Calculated properties

compound	space group	case	functional	remark	result
amorphous 2:3:1 indium-gallium-zinc oxide	-	O atom (bonded to 2 In and 1 Ga; 3.42 Å from the defect) at interstitial H (charge -1; as H on metal; nearest metals Ga at 1.9 Å, In at 1.9 Å, Ga at 3.0 Å, Ga at 3.2 Å and Ga at 3.3 Å)	LAK on r²SCAN geometries	such values missed their lab check; a learned potential made the glass; usually not the lowest form at this charge	¹⁷O QCC (C_Q) 2.52 MHz
gaseous Zr(SMe)4	-	name: tetrakis(methanethiolato)zirconium	G0W0@ωB97X-D3(BJ)//ωB97X-D3(BJ)	not checked against measurements	binding energy of occupied level 7 counted down from the HOMO, degenerate levels counted once 15.4 eV; binding energy of occupied level 8 counted down from the HOMO, degenerate levels counted once 19.8 eV; binding energy of occupied level 9 counted down from the HOMO, degenerate levels counted once 24.0 eV; binding energy of occupied level 10 counted down from the HOMO, degenerate levels counted once 36.9 eV
MgAl2O4 spinel	Fd-3m	Re on Al's site	DD-RSH-CAM	-	distance between Re and its nearest neighbor O in the +4 charge state 1.84 Å; displacement of Re from the lattice site in charge state +4 0.00 Å; distance between Re and its nearest neighbor O in the +3 charge state 1.81 Å; displacement of Re from the lattice site in charge state +3 0.00 Å; distance between Re and its nearest neighbor O in the +2 charge state 1.91 Å; displacement of Re from the lattice site in charge state +2 0.01 Å
CO adsorbed on germanium (100)-(2×1) with one SH and one H on every dimer, the SH groups lined up on the same side of the row	-	molecular adsorbate, areal density 0.78 nm⁻²	RPBE-D3//r²SCAN+rVV10	not checked against measurements	adsorption energy, defined as E(adsorbate/surface) − E(surface) − E(free adsorbate) -0.12 eV